Calculated properties

| Crystal | Symmetry | Functional | Eg (r2SCAN+SOC) [eV] |
|---|---|---|---|
| RbBa₂SbO₅ | Immm | r2SCAN + SOC | 3.26 |
| GaTeSe₂ | P1 | r2SCAN + SOC | 0.89 |
| Ag₂HfTeO₆ | R3 | r2SCAN + SOC | 1.14 |
| RbLi₂IBr₂ | P2₁/m | r2SCAN + SOC | 4.77 |
| Ag₃(AsF₆)Cl₂ | C2/m | r2SCAN + SOC | 2.16 |
| yttrium selenide Y₂Se₃ | Fddd | r2SCAN + SOC | 1.54 |
| C₃₀H₂₈N₄ | P1̄ | r2SCAN + SOC | 3.20 |
| TlHgZrF7 | Cmcm | r2SCAN + SOC | 4.22 |
| C₁₄H₁₇N₅ | P1̄ | r2SCAN + SOC | 2.95 |
| copper indium gallium selenide Cu₃In₂GaSe₆ | C2 | r2SCAN + SOC | 0.16 |
| K₃SiSe₃ | C2/m | r2SCAN + SOC | 3.23 |
| potassium cadmium tin bromide K₂CdSnBr₆ | R3 | r2SCAN + SOC | 2.07 |
| Mg₄GeSi | P4/mmm | r2SCAN + SOC | 0.29 |
| potassium sodium tin oxide K₃NaSn₂O₆ | C2/m | r2SCAN + SOC | 3.35 |
| Rb3K(SeO3)2 | P-3m1 | r2SCAN + SOC | 4.71 |
| PbGe₂O₆ | P3̄1m | r2SCAN + SOC | 0.63 |